| Formula | Space group | System | Method | Remark | Result |
|---|---|---|---|---|---|
| Mg5OSe4 | Immm, no. 71 | - | MACE-MPA-0 (machine-learned potential) | - | wavenumber of the lowest-lying optical phonon at the Brillouin zone centre (negative if imaginary) -227.2 1/cm |
| Pt3Se2 | R32, no. 155 | - | PBEsol | - | wavenumber of the lowest-lying optical phonon at the Brillouin zone centre (negative if imaginary) 100.6 1/cm |
| ordered FeSn0.5Si0.5 | P4/mmm, no. 123 | - | MACE-MPA-0 (machine-learned potential) | - | wavenumber of the lowest-lying optical phonon at the Brillouin zone centre (negative if imaginary) 121.0 1/cm |
| Y2PdMn3Al4 | P-4m2 | - | PET-OMat-S (machine-learned potential) | doubtful: it relaxed to a cell whose proportions differ from the given one's by over 8% | wavenumber of the lowest-lying optical phonon at the Brillouin zone centre (negative if imaginary) 78.36 1/cm |
| Hf4InSn | Cmmm, no. 65 | - | PET-MAD-S 1.6 (machine-learned potential) | - | wavenumber of the lowest-lying optical phonon at the Brillouin zone centre (negative if imaginary) 38.30 1/cm |
| BaSrMnVO6 | F-43m, no. 216 | - | PET-OMat-S (machine-learned potential) | - | wavenumber of the lowest-lying optical phonon at the Brillouin zone centre (negative if imaginary) -585.5 1/cm |
| GdCuAl4Ge2 | R-3m | - | SevenNet-l3i5 (machine-learned potential) | - | wavenumber of the lowest-lying optical phonon at the Brillouin zone centre (negative if imaginary) 51.54 1/cm |
| YNi3Al2 | Cmmm, no. 65 | - | PET-OMat-S (machine-learned potential) | - | wavenumber of the lowest-lying optical phonon at the Brillouin zone centre (negative if imaginary) 102.2 1/cm |
| Zn5STe4 | I-4 | - | Stillinger-Weber (force field) | - | wavenumber of the lowest-lying optical phonon at the Brillouin zone centre (negative if imaginary) 85.35 1/cm |
| C38H22 | P21/c, no. 14 | P = 0.5 GPa | PET-MAD-S 1.6+D3(BJ) (machine-learned potential) | - | wavenumber of the lowest-lying optical phonon at the Brillouin zone centre (negative if imaginary) 33.62 1/cm |
| Cs4Cu2PSb | Amm2 | - | PBEsol | - | wavenumber of the lowest-lying optical phonon at the Brillouin zone centre (negative if imaginary) 37.08 1/cm |
| CoNi4 | I4/m, no. 87 | - | PBEsol | - | wavenumber of the lowest-lying optical phonon at the Brillouin zone centre (negative if imaginary) 210.6 1/cm |
| Na4UO5 | I4/m | +2.25% uniaxial strain along [001] | PBEsol | - | wavenumber of the lowest-lying optical phonon at the Brillouin zone centre (negative if imaginary) 115.7 1/cm; average ε∞ 3.518; polarization-averaged long-wavelength refractive index 1.876; birefringence n∥ − n⊥ relative to the optic axis 0.109 |
| Nb3Al2Mo3 | Immm, no. 71 | - | MACE-MPA-0 (machine-learned potential) | - | wavenumber of the lowest-lying optical phonon at the Brillouin zone centre (negative if imaginary) 91.56 1/cm |
| Cd5ZnSe5Te | P3, no. 143 | - | PET-OMat-S (machine-learned potential) | - | wavenumber of the lowest-lying optical phonon at the Brillouin zone centre (negative if imaginary) 34.49 1/cm |
| TiTa2Mo | P4/mmm, no. 123 | - | PBEsol | - | wavenumber of the lowest-lying optical phonon at the Brillouin zone centre (negative if imaginary) 80.46 1/cm |